Calculated properties

[DFT (LDA)] ZrNbO₄ in P4/mmm, uniaxial [001] strain of +2.4%, laterally clamped: DOS near E_F (about ±0.2 eV) = 0.773 states/eV per atom, E(ε) − E(0) = 9.745 meV per atom, uniaxial normal stress (compression negative) = 12.18 GPa
[DFT (LDA)] MoC in P6₃mc: DOS near E_F (about ±0.2 eV) = 0.426 states/eV per atom
[PBE+D3] In₂S in Pn3̄m (remark: doubtful): DOS near E_F (about ±0.2 eV) = 0.970 states/eV per atom
[DFT-PBEsol] Hf₄Nb in P3̄m1, under an applied pressure of 0.5 GPa: DOS near E_F (about ±0.2 eV) = 0.904 states/eV per atom
[MS2] NbMo in Pm-3m, on the lattice of WMo: DOS near E_F (about ±0.2 eV) = 0.540 states/eV per atom, Fermi-surface average of v_F = 9.093 10⁵ m/s
[WC] TiNbN₂ in P4/mmm, -2.4% equibiaxial strain in (001): DOS near E_F (about ±0.2 eV) = 0.439 states/eV per atom, Fermi-surface average of v_F = 7.883 10⁵ m/s, E(ε) − E(0) = 28.24 meV per atom, average in-plane normal stress (+ tensile, − compressive) = -20.01 GPa
[DFT (LDA)] Ag₃Cu₃Sn₂ in Pm, under uniaxial strain of +0.75% in the [010] direction: DOS near E_F (about ±0.2 eV) = 0.254 states/eV per atom, E(ε) − E(0) = 0.268 meV per atom, uniaxial normal stress (compression negative) = 0.813 GPa
[DFT-PBEsol] Sc₃BN₄ in R3̄m: DOS near E_F (about ±0.2 eV) = 0.018 states/eV per atom
[DFT-r2SCAN] ZrTi₄N₅ in R3̄m: DOS near E_F (about ±0.2 eV) = 0.415 states/eV per atom
[DFT (LDA)] Sr2CuSbO6 in Fm-3m: DOS near E_F (about ±0.2 eV) = 0.333 states/eV per atom, maximum spin magnetic moment on a single atom = 0.000 μ_B
[DFT-PBEsol] Li2InSn in Fm-3m, at 6 GPa: DOS near E_F (about ±0.2 eV) = 0.247 states/eV per atom
[SCAN] W₂Mo in P3̄m1, -1.5% equibiaxial strain in (0001): DOS near E_F (about ±0.2 eV) = 0.450 states/eV per atom, Fermi-surface average of v_F = 8.623 10⁵ m/s
[DFT-r2SCAN] tetragonal MoO₂ (remark: doubtful): DOS near E_F (about ±0.2 eV) = 0.192 states/eV per atom
[revPBE] NbTa₂ in P3̄m1, in the NbW₂ lattice: DOS near E_F (about ±0.2 eV) = 1.223 states/eV per atom
[DFT (LDA)] PtAgCuAl in Pmmm: DOS near E_F (about ±0.2 eV) = 0.365 states/eV per atom, Fermi-surface average of v_F = 7.030 10⁵ m/s
[DFT-PBE] Co₂SiGe in Pmc2₁, under uniaxial strain of -0.8% in the [100] direction: DOS near E_F (about ±0.2 eV) = 0.695 states/eV per atom, E(ε) − E(0) = 0.268 meV per atom, uniaxial normal stress (compression negative) = -0.797 GPa
[DFT-PBEsol] BaSrIrO₄ in I4mm, -3% equibiaxial strain in (001): DOS near E_F (about ±0.2 eV) = 0.494 states/eV per atom, average in-plane normal stress (+ tensile, − compressive) = -12.26 GPa
[PBE+D3(BJ)] TaSnSe₄ in P2/m: DOS near E_F (about ±0.2 eV) = 0.421 states/eV per atom
[DFT-r2SCAN] YSn₃ in Fm3̄m, in the YCd₃ lattice: DOS near E_F (about ±0.2 eV) = 0.699 states/eV per atom, stiffness matrix element C11 = 16.06 GPa, stiffness matrix element C12 = 171.1 GPa, stiffness matrix element C44 = 7.40 GPa
[DFT-PBEsol] NaCsNbSe2 in P3m1: DOS near E_F (about ±0.2 eV) = 0.548 states/eV per atom
[rev-vdW-DF2] moncheite (PtTe₂): DOS near E_F (about ±0.2 eV) = 0.436 states/eV per atom, Fermi-surface average of v_F = 5.753 10⁵ m/s, isotropic shear modulus μ (Hill approximation) = 34.69 GPa, aggregate Young's modulus Y (VRH) = 87.56 GPa, stiffness matrix element C11 = 150.9 GPa, stiffness matrix element C12 = 50.66 GPa
[DFT-PBEsol] HfNbN₂ in P6̄m2: DOS near E_F (about ±0.2 eV) = 0.339 states/eV per atom, Fermi-surface average of v_F = 4.702 10⁵ m/s
[DFT-PBEsol] BaAu₂ in P6/mmm (remark: doubtful): DOS near E_F (about ±0.2 eV) = 0.311 states/eV per atom, Fermi-surface average of v_F = 6.848 10⁵ m/s
[SCAN] Sc₆NiTe₂ in P6̄2m: DOS near E_F (about ±0.2 eV) = 1.142 states/eV per atom